First-principles data

## YMoN2 (P2/c)
r²SCAN results
formation energy from the elements: -1.1 eV per atom